With r²SCAN, we obtain for Sr3SbBO3(0001) [P6_3/mmc] (remark: may be polar) an E_surf of 0.90 J/m^2.